Q: What does RPBE//rev-vdW-DF2 give for the reaction MoO2(acac)2* → MoO2(CH3C(O)CC(CH3)O)(acac)* + H* on Mo(110) precovered with 14.3 Zn per nm² (1.75 nm² cell, acac: acetylacetonate)?
A: The energy of the transition state relative to the gas-phase reactant is 2.43 eV.

Task: estimate the optB88-vdW//rev-vdW-DF2 result for bond cleavage in CH<sub>3</sub>OH* yielding CH<sub>3</sub>O* and H* on the (211) facet of Ir after preadsorption of 1.6 C5H4Et per nm² (1.82 nm² cell) (remark: the same calculation in rev-vdW-DF2 missed its lab check on clean surfaces' barriers; any barrier to entering the layer is left out).
Answer: energy of the transition state relative to the gas-phase reactant -0.40 eV

Q: What does RPBE//rev-vdW-DF2 give for the reaction Ru(CH2CHCHCH2)(PhEt)* → Ru(CH2CHCHCH2)* + PhEt* on Ru(0001) precovered with 7.5 O per nm² (1.59 nm² cell, PhEt: ethylbenzene) (remark: the saddle is mainly another motion than the bond's breaking)?
A: The energy of the transition state relative to the gas-phase reactant is 0.79 eV and the energy of the transition state less that on the clean surface, both relative to the gas is 1.11 eV.